When the gas-phase reaction [Y(OiPr)3]2 → 2 Y(OiPr)3 is calculated with a collision-limit estimate on ωB97M-V//PBE0-D3(BJ) (remark: not checked against measurements), the log10 of an upper bound on the high-pressure rate constant in s⁻¹ (200 °C) is -8.4, the log10 of an upper bound on the high-pressure rate constant in s⁻¹ (300 °C) is -2.8 and the log10 of an upper bound on the high-pressure rate constant in s⁻¹ (400 °C) is 1.1.
When the reaction cyclo[CCHCHCHCH]* → cyclo[CCCHCHCH]* + H* on Ru(10-11) is calculated with RPBE//rev-vdW-DF2 (remark: not checked against measurements), the reaction energy (each species adsorbed separately) is -0.08 eV.